Within r2SCAN+rVV10, InSeF (C2/m) is found to have a K/μ of 2.58, a longitudinal sound velocity vL of 2.86 km s⁻¹, a transverse speed of sound of 1.45 km s⁻¹, an average sound velocity of 1.62 km s⁻¹, a ΘD of 175 K and a minimum phonon thermal conductivity of 0.42 W m-1 K-1.